According to HSE06 on r²SCAN+rVV10 geometries, wurtzite ZnO:Y with 4.17% cation-site substitution and 2.08% of cation sites vacant for charge compensation (zero external stress, single Zn45Y2O48 SQS cell, concerted ferroelectric switching via layered hexagonal geometry) (remark: not checked against measurements; includes an atom's hop to another site) has a polarization reversal barrier of 136.0 meV per formula unit.

At the DFT-PBEsol level, an ordered alloy with Be on 1 of 8 In sites in InP (space group F-43m) (neutral In7BeP8 cell of symmetry F-43m, in shear on (111) along [11-2], other stresses relaxed) shows a true (Cauchy) shear stress when sheared by 1.4% of 0.30 GPa, a true (Cauchy) shear stress when sheared by 3.5% of 0.73 GPa, a true (Cauchy) shear stress when sheared by 7% of 1.41 GPa, a true (Cauchy) shear stress when sheared by 10.5% of 2.03 GPa, a true (Cauchy) shear stress when sheared by 14% of 2.57 GPa and a true (Cauchy) shear stress when sheared by 17.5% of 3.03 GPa.